ordered AgAlTe0.5Se1.5 in C2, at 300 K
functional: r²SCAN+rVV10
phonon frequency below which 50% of the heat is carried: 32 cm-1
phonon frequency below which 90% of the heat is carried: 112 cm-1

Mg2ZnTe3 (magnesium zinc telluride) in Cc, at 300 K
functional: r²SCAN+rVV10
phonon frequency below which 50% of the heat is carried: 30 cm-1
phonon frequency below which 90% of the heat is carried: 69 cm-1